Calculated properties

[r²SCAN] Y4Ni11In20 (space group C2/m): volume-normalized absorption cross section of a small nanosphere in water (400–700 nm) = 13 μm²/μm³, volume-normalized absorption cross section of a small nanosphere in water (700–1350 nm) = 5.5 μm²/μm³